DFT results

Formula & Space group & Method & Formation enthalpy [eV per atom] & observed \\
\hline
NaBaMgGaSe4 & I-4, tetragonal & r2SCAN & -1.47 & - \\
CuBe3AlO5 & P3m1, trigonal & r²SCAN+U & -2.77 & - \\
BaPt3Zn2 & P6/mmm & r2SCAN & -0.80 & - \\
Be4TeS3 & I-42m, tetragonal & r²SCAN+rVV10 & -0.97 & - \\
RbNaSnSbBr & R3m, rhombohedral & HSE06+D3 & -0.92 & - \\
BaAl9Bi2Sb7Te & R3m, rhombohedral & r²SCANh & -0.38 & - \\
trifluorosulfonium tetrafluoroborate & P2_1/m, monoclinic & HSE06+D3 & -2.30 & (SF3)(BF4) (phase not stated): formation enthalpy -2025 kJ/mol, or -2.332 eV/atom (298 K) \\
YMnCo4 & P63mc & r2SCAN & -0.12 & - \\
Ni3Sn-type Ti3In & - & PBEsol & -0.16 & - \\
AgScO2 & P6_3/mmc, hexagonal & r2SCAN & -2.51 & - \\
Hf2C & R-3m, rhombohedral & r2SCAN & -0.75 & - \\
CsIn3Te4 & C2/c & r²SCAN+rVV10 & -0.61 & - \\
AuAlSnTe4 & C2, monoclinic & HSE06+D3 & -0.20 & - \\
Cd4TeS3 & P3m1 & r2SCAN & -0.71 & - \\
Cs2SiO2F2 & Pnma, orthorhombic & r2SCAN & -2.85 & - \\
TlGe2PTe4 & Cmmm & r2SCAN & 0.03 & - \\
ThNb3O6 & P6_322, hexagonal & r2SCAN & -2.87 & - \\
Ni2W(CN)8 & I4/mcm, tetragonal & r2SCAN & 0.34 & - \\
SrBeI4 & I4_1/amd, tetragonal & r²SCAN+rVV10 & -1.24 & - \\
Ag2ScIrO4 & P-31m, trigonal & HSE06 & -1.41 & - \\
Zr2CN & Fd-3m, cubic & PBEsol & -1.47 & - \\
Mg30NiCrO32 & P4/mmm, tetragonal & r²SCAN+U & -2.94 & - \\
Li6GeSbSe2 & I4/mmm, tetragonal & vdW-DF3-opt2 & -0.86 & - \\
CdInSeI & R3m, rhombohedral & r²SCAN+rVV10 & -0.52 & - \\